According to MACE-MPA-0 (machine-learned potential), CoPd₃Si₈ in Pmmm, no. 47 has a G_Hill of 13.09 GPa, a modulus of elasticity (Hill average) of 38.06 GPa, a Hill-averaged Poisson ratio of 0.454, a longitudinal wave speed cL in a polycrystal of 5.376 km/s, a transverse acoustic velocity vT in polycrystalline form of 1.556 km/s and a Debye temperature (elastic) of 212.1 K. At the LDA+SOC level, Al₂AsBi in P3m1, no. 156 (remark: doubtful) shows a G_Hill of 26.12 GPa, a modulus of elasticity (Hill average) of 67.70 GPa, a single-crystal elastic constant C11 of 94.47 GPa, a single-crystal elastic constant C12 of 41.05 GPa, a single-crystal elastic constant C13 of 28.46 GPa and a single-crystal elastic constant C33 of 113.1 GPa.